DFT results

Task: estimate the GGA-PBEsol result for GeSi₅C₆ (#156).
Answer: computed electronic band gap 1.6 eV